First-principles data

With r²SCAN, we obtain for ilmenite-type NaNbO3 [R-3] a direction-averaged optical dielectric constant of 3.746, a n∞ (orientational average) of 1.935 and a birefringence (ne − no) of -0.385.